DFT results

Q: What does HSE06+D3(BJ) give for S on O's site near the interface of amorphous Al2O3 on monolayer MoS2 (3.6 Å into the amorphous Al2O3 from interface 1, at a site bonded to 3 Al) (remark: one site in one model; a metastable level; not converged with the cell's size; this method missed its lab check)?
A: The E_t − E_V (+1/0, ML MoS2) is 0.52 eV, the (+1/0) CTL below the CBM of monolayer MoS2 is 1.60 eV, the Fermi level above the amorphous Al2O3 VBM at which charge states +1 and 0 have equal formation energy is 1.22 eV and the depth of the (+1/0) defect level below the conduction band edge of amorphous Al2O3 is 4.22 eV.

Task: estimate the TASK result for an O vacancy near the interface of amorphous SiO2 on monolayer MoS2 (layer: amorphous SiO2, distance from interface 2: 4.0 Å, bonded atoms: 2 Si) (remark: one site in one model; one charge is only metastable; the same calculation in HSE06 missed its lab check).
Answer: E_t − E_V (+2/+1, ML MoS2) -0.53 eV, E_t − E_V (+2/0, ML MoS2) -0.56 eV and E_t − E_V (+1/0, ML MoS2) -0.59 eV

Task: estimate the HSE06+D3(BJ) result for S substituting for O near the interface of amorphous HfO2 on single-layer MoS2 (layer: amorphous HfO2, distance from interface 2: 0.9 Å, bonded atoms: 3 Hf) (remark: one site in one model; a nearby site is lower; a lower state of another sort isn't counted; includes a wider rearrangement of the stack; this method missed its lab check).
Answer: E_t − E_V (+2/0, ML MoS2) 1.53 eV, (+2/0) CTL below the CBM of monolayer MoS2 0.59 eV, Fermi level above the amorphous HfO2 VBM at which charge states +2 and 0 have equal formation energy 2.44 eV and depth of the (+2/0) defect level below the conduction band edge of amorphous HfO2 3.11 eV